Calculated properties

When KLaZrO4 in P4/nmm, #129 is calculated with DFT (PBEsol), the cell volume per atom is 16 Å^3/atom. We ran rVV10 on PbZnSeTe in R3m and found that its cell volume per atom is 33 Å^3/atom.